According to r2SCAN+rVV10, the ligand transfer F* + AlCl2(CH3) → Cl* + AlFCl(CH3), which hands Cl to a top Si atom (originally bonded to 3 O and 1 F) on amorphous-phase SiO$_{2}$, θ(F) = 4.1 nm⁻² (surface area of 1.45 nm² per cell) (remark: this method missed its lab check on barriers; a higher saddle may lie on the way; one patch of a glass that a learned potential made; the surface is metastable, as it has a lower form) has an activation energy from the adsorbed state of 1.02 eV, an apparent activation barrier relative to the separated reactants of 0.17 eV, a barrier for the reverse step, starting from the adsorbed products of 0.93 eV and an overall barrier height with desorption, max(E$_{j}$ − E$_{i}$) for state j after state i of 1.19 eV.